{"compound": "CdB2ZrS3O3", "space_group": "P1", "method": "MACE-MPA-0 (machine-learned potential)", "remark": "without LO-TO splitting", "top zone-centre optical mode [cm-1]": 1225}
{"compound": "K4Na3LiS2Se2", "space_group": "Fmm2", "method": "r2SCAN meta-GGA", "mean bond length at the Na site for 4-fold coordination [Å]": 2.818}
{"compound": "Zr3V2Zn", "space_group": "P4/mmm", "method": "r2SCAN meta-GGA", "remark": "not the ground state; doubtful", "heat of formation [eV atom⁻¹]": 0.1}
{"compound": "SrCaSc4O8", "space_group": "F-43m", "system": "+2.25% isotropic strain within the (110) plane", "method": "HSE06+BSE", "binding energy Eb of the lowest-energy direct exciton [eV]": 0.737, "589 nm refractive index with excitonic contributions included": 2.043}